CaBe2As2 (space group P-3m1) by DFT (r2SCAN) -> heat of formation -0.8 eV atom⁻¹
Bi$_2$SiTeO$_8$ (space group P-1, No. 2) by r2SCAN+rVV10 -> heat of formation -1.7 eV atom⁻¹
CdZnInSbTe2 (space group Cm) by r2SCAN+rVV10 -> heat of formation -0.4 eV atom⁻¹
PbAs$_2$O$_6$ (space group P-31m, No. 162) by DFT (r2SCAN) -> heat of formation -1.4 eV atom⁻¹
LiTb$_4$Ga$_6$Al$_6$ (space group Im-3m, No. 229) by DFT (r2SCAN) -> heat of formation -0.5 eV atom⁻¹
La$_4$O$_4$(O$_2$)$_3$ (space group C2/m, No. 12), NSP calculation by r2SCAN+rVV10 -> heat of formation -2.7 eV atom⁻¹
AlHfTaO$_6$ (space group P2$_1$/c, No. 14) by DFT (r2SCAN) -> heat of formation -3.4 eV atom⁻¹
BaLaSbSe (space group P4/mmm, No. 123) by hybrid DFT (HSE06) -> heat of formation -1.8 eV atom⁻¹
Li2MgSi4Se2S2 (space group P-3m1) by r2SCAN+rVV10 -> heat of formation -0.8 eV atom⁻¹
V$_2$CCl$_2$ (space group P-3m1, No. 164) by DFT (r2SCAN) -> heat of formation -1.1 eV atom⁻¹
BaBi$_2$ (space group Cmcm, No. 63) by r2SCAN+rVV10 -> heat of formation -0.8 eV atom⁻¹
ScTi$_3$ (space group P6$_3$/mmc, No. 194) by DFT (r2SCAN) -> heat of formation 0.1 eV atom⁻¹